DFT results

Crystal, Symmetry, Method, Result
Ru2Co2Pt3Ge2Si2, P3m1, DFT-PBEsol, magnetization M 0.19 μB per atom
tin hafnium titanium oxide (SnHfTi₂O₈), P3m1, DFT-PBE, volume per atom 27.2 Å3/atom